Q: What does LC-ωPBE-D3(BJ)/SMD//B3LYP-D4 give for the aqueous cleavage of the Si-N bond of Si(NH2)3-N(CH3)SiH3 (a cluster model of SiCN) by acid hydrolysis with H3O⁺ (3 further explicit waters, etchant at 1 mol/L, associative path) (remark: this method missed its lab check)?
A: The Gibbs energy of the seventh transition state relative to the separated reactants (Si-N breaks, 25 °C) is -56.1 kJ/mol and the G(product complex) − G(separated reactants) at 25 °C is -144.5 kJ/mol.